Calculated properties

Task: estimate the rVV10 result for Hf2 Se3 Te3 Ti1 [P3m1, trigonal] (+4.5% axial strain along [11-20] at fixed cross-section) (remark: without LO-TO splitting).
Answer: maximum zone-center phonon frequency (no LO-TO splitting) 231 cm⁻¹